Calculated properties

## O-covered NiAl(110) at a coverage of 17.3 O atoms/nm², starting from the clean surface, surface area of 0.92 nm² per cell
r2SCAN+rVV10 results
remark: a rebuilt layer, which a real surface needn't reach; from a provisional projection; r2SCAN+rVV10's magnetism here may be an artefact
ICOHP(O-Al), mean for added O bonded to 2 Al: -7.52 eV
ICOBI-derived mean bond order of O–Al bonds formed by added O having 2 Al in the first coordination shell: 0.78

## O-covered RuAl(110) at a coverage of 8.0 O atoms/nm², starting from the clean surface, surface area of 1.00 nm² per cell
r2SCAN+rVV10 results
remark: a rebuilt layer, which a real surface needn't reach; from a provisional projection; r2SCAN+rVV10's magnetism here may be an artefact
mean O-Al ICOHP (added O bonded to 2 Al and 1 Ru): -6.76 eV
mean O-Al bond order ICOBI (added O bonded to 2 Al and 1 Ru): 0.65
mean O-Ru ICOHP (added O bonded to 2 Al and 1 Ru): -1.92 eV
mean O-Ru bond order ICOBI (added O bonded to 2 Al and 1 Ru): 0.30

## initially unpassivated aluminum (111) surface with oxygen adsorbed to an areal density of 1.2 atoms/nm², surface area of 0.83 nm² per cell
r2SCAN+rVV10 results
remark: from a provisional projection
ICOHP averaged over the bonds from added O in a face-centred cubic (fcc) hollow to its 3 Al neighbours: -5.01 eV
mean ICOBI bond order of the O–Al bonds of an fcc-site O adatom bonded to 3 Al: 0.50